{"compound": "an α-In2Se3-type monolayer of Al2S2Se (S-Al-Se-Al-S from the bottom)", "system": "uniform polarization reversal at fixed lattice, starting with the fourfold metal below and sixfold above, s is the path length over all atoms", "method": "r2SCAN+rVV10", "remark": "not checked against measurements", "relative energy ΔE at path coordinate s = 0.28 Å [meV per 5-atom cell]": 8.4, "relative energy ΔE at path coordinate s = 0.56 Å [meV per 5-atom cell]": 27.6, "relative energy ΔE at path coordinate s = 0.86 Å [meV per 5-atom cell]": 52.3, "relative energy ΔE at path coordinate s = 1.15 Å [meV per 5-atom cell]": 73.1, "relative energy ΔE at path coordinate s = 1.42 Å [meV per 5-atom cell]": 80.3, "relative energy ΔE at path coordinate s = 1.76 Å [meV per 5-atom cell]": 70.2}